{"formula": "LaNi3Ag2 intermetallic", "sg": "Cmmm", "xc": "MACE-MPA-0 (machine-learned potential)", "modulus of rigidity (Hill average) [GPa]": 38.68, "modulus of elasticity (Hill average) [GPa]": 102.0, "Hill-averaged Poisson ratio": 0.318, "polycrystalline longitudinal sound velocity [km s⁻¹]": 4.136, "transverse sound velocity v_t of the polycrystalline aggregate [km s⁻¹]": 2.137, "elastic Debye temperature θ_D [K]": 275.2}
{"formula": "cobalt silver indium selenide (CoAgInSe3)", "sg": "Cm", "xc": "MACE-MPA-0 (machine-learned potential)", "remark": "not the ground state", "modulus of rigidity (Hill average) [GPa]": 12.09, "modulus of elasticity (Hill average) [GPa]": 33.08, "Hill-averaged Poisson ratio": 0.367, "polycrystalline longitudinal sound velocity [km s⁻¹]": 3.215, "transverse sound velocity v_t of the polycrystalline aggregate [km s⁻¹]": 1.472, "elastic Debye temperature θ_D [K]": 167.3}
{"formula": "barium aluminum selenide (Ba2Al2Se5)", "sg": "P-3m1", "xc": "rVV10", "modulus of rigidity (Hill average) [GPa]": 8.79, "modulus of elasticity (Hill average) [GPa]": 24.59, "single-crystal elastic constant C11 [GPa]": 40.59, "single-crystal elastic constant C12 [GPa]": 37.12, "single-crystal elastic constant C13 [GPa]": 35.86}
{"formula": "KAgB2O4", "sg": "Cm", "xc": "MACE-MPA-0 (machine-learned potential)", "modulus of rigidity (Hill average) [GPa]": 12.69, "modulus of elasticity (Hill average) [GPa]": 34.24, "maximum zone-centre vibrational frequency of the computational cell [1/cm]": 1120, "Hill-averaged Poisson ratio": 0.349, "polycrystalline longitudinal sound velocity [km s⁻¹]": 4.291, "transverse sound velocity v_t of the polycrystalline aggregate [km s⁻¹]": 2.065}
{"formula": "strontium arsenide (Sr4As)", "sg": "Pm-3m", "xc": "SevenNet-0 (machine-learned potential)", "modulus of rigidity (Hill average) [GPa]": 8.68, "modulus of elasticity (Hill average) [GPa]": 23.18, "single-crystal elastic constant C11 [GPa]": 37.93, "single-crystal elastic constant C12 [GPa]": 16.12, "single-crystal elastic constant C44 [GPa]": 7.45, "Hill-averaged Poisson ratio": 0.335}
{"formula": "Cd3Hg2S4Te", "sg": "R3m", "xc": "AM05", "modulus of rigidity (Hill average) [GPa]": 12.58, "modulus of elasticity (Hill average) [GPa]": 34.98, "single-crystal elastic constant C11 [GPa]": 78.15, "single-crystal elastic constant C12 [GPa]": 42.55, "single-crystal elastic constant C13 [GPa]": 38.15, "single-crystal elastic constant C33 [GPa]": 85.68}
{"formula": "AuPd2In intermetallic", "sg": "P4/mmm", "xc": "PET-MAD-S 1.6 (machine-learned potential)", "modulus of rigidity (Hill average) [GPa]": 45.75, "modulus of elasticity (Hill average) [GPa]": 122.3, "Hill-averaged Poisson ratio": 0.336, "polycrystalline longitudinal sound velocity [km s⁻¹]": 3.773, "transverse sound velocity v_t of the polycrystalline aggregate [km s⁻¹]": 1.874, "elastic Debye temperature θ_D [K]": 244.9}
{"formula": "Al4NP3", "sg": "P-4m2", "xc": "GFN1-xTB (tight binding)", "modulus of rigidity (Hill average) [GPa]": 35.73, "modulus of elasticity (Hill average) [GPa]": 92.25, "single-crystal elastic constant C11 [GPa]": 132.9, "single-crystal elastic constant C12 [GPa]": 39.04, "single-crystal elastic constant C13 [GPa]": 54.62, "single-crystal elastic constant C33 [GPa]": 101.1}
{"formula": "Te2As2Se", "sg": "R-3m", "xc": "PBEsol+D3", "modulus of rigidity (Hill average) [GPa]": 33.45, "modulus of elasticity (Hill average) [GPa]": 83.26, "single-crystal elastic constant C11 [GPa]": 114.4, "single-crystal elastic constant C12 [GPa]": 26.06, "single-crystal elastic constant C13 [GPa]": 38.01, "single-crystal elastic constant C33 [GPa]": 66.68}
{"formula": "K2Na2SeTe", "sg": "P4mm", "xc": "PET-OMAD-S (machine-learned potential)", "modulus of rigidity (Hill average) [GPa]": 10.60, "modulus of elasticity (Hill average) [GPa]": 26.70, "single-crystal elastic constant C11 [GPa]": 33.89, "single-crystal elastic constant C12 [GPa]": 5.84, "single-crystal elastic constant C13 [GPa]": 13.99, "single-crystal elastic constant C33 [GPa]": 31.45}
{"formula": "Hg2SnGeAs3P", "sg": "P1", "xc": "PET-MAD-S 1.6 (machine-learned potential)", "modulus of rigidity (Hill average) [GPa]": 26.97, "modulus of elasticity (Hill average) [GPa]": 70.51, "maximum zone-centre vibrational frequency of the computational cell [1/cm]": 328.4, "mixing enthalpy with respect to I-4 Hg2SnGeP4 and I-4 Hg2SnGeAs4 [meV/atom]": 0.949, "Hill-averaged Poisson ratio": 0.307, "polycrystalline longitudinal sound velocity [km s⁻¹]": 3.792}
{"formula": "barium zinc oxide (BaZn2O3)", "sg": "Immm", "xc": "MACE-MPA-0 (machine-learned potential)", "modulus of rigidity (Hill average) [GPa]": 48.90, "modulus of elasticity (Hill average) [GPa]": 127.0, "Hill-averaged Poisson ratio": 0.299, "polycrystalline longitudinal sound velocity [km s⁻¹]": 5.213, "transverse sound velocity v_t of the polycrystalline aggregate [km s⁻¹]": 2.791, "elastic Debye temperature θ_D [K]": 385.6}
{"formula": "lutetium thallium telluride (LuTlTe2)", "sg": "R-3m", "xc": "PET-OMAD-S (machine-learned potential)", "modulus of rigidity (Hill average) [GPa]": 17.01, "modulus of elasticity (Hill average) [GPa]": 43.67, "single-crystal elastic constant C11 [GPa]": 51.86, "single-crystal elastic constant C12 [GPa]": 17.93, "single-crystal elastic constant C13 [GPa]": 27.53, "single-crystal elastic constant C33 [GPa]": 55.38}
{"formula": "ScVO4 (scandium orthovanadate)", "sg": "Cmcm", "xc": "SevenNet-0+D3(BJ) (machine-learned potential)", "modulus of rigidity (Hill average) [GPa]": 40.69, "modulus of elasticity (Hill average) [GPa]": 104.7, "Hill-averaged Poisson ratio": 0.287, "polycrystalline longitudinal sound velocity [km s⁻¹]": 6.356, "transverse sound velocity v_t of the polycrystalline aggregate [km s⁻¹]": 3.475, "elastic Debye temperature θ_D [K]": 489.0}
{"formula": "W2MoGeC4", "sg": "P3m1", "xc": "PET-OMat-S (machine-learned potential)", "modulus of rigidity (Hill average) [GPa]": 48.39, "modulus of elasticity (Hill average) [GPa]": 134.8, "single-crystal elastic constant C11 [GPa]": 260.8, "single-crystal elastic constant C12 [GPa]": 158.8, "single-crystal elastic constant C13 [GPa]": 171.3, "single-crystal elastic constant C33 [GPa]": 405.0}
{"formula": "titanium cobalt boride (TiCo3B)", "sg": "Pm-3m", "xc": "HSE", "modulus of rigidity (Hill average) [GPa]": 125.3, "modulus of elasticity (Hill average) [GPa]": 322.5, "single-crystal elastic constant C11 [GPa]": 510.8, "single-crystal elastic constant C12 [GPa]": 122.2, "single-crystal elastic constant C44 [GPa]": 92.77, "Hill-averaged Poisson ratio": 0.286}